Calculated properties

AgCu2AuSn2 in I4mm, +1.8% shear strain between [110] and [001]; DFT-PBEsol; lowest optical-branch frequency at the BZ center (negative for an imaginary mode): 47.97 cm⁻¹